DFT (r2SCAN) gives SrLaAgAu (space group #38) an average QTAIM charge of Sr of 1.32 e, an average QTAIM charge of La of 1.40 e, an average QTAIM charge of Ag of -1.17 e and an average QTAIM charge of Au of -1.54 e.